Computed values

InSnBi (Pnma), +1.5% biaxial strain in the (010) plane
functional: PBEsol
volume per atom: 29 A^3/atom

ScNi2Cd (Fm-3m, #225)
functional: revTPSS
volume per atom: 15 A^3/atom